Cu3ZnGa2Si5AsP12 in P1
functional: r²SCAN
energy above competing phases: 32 meV/atom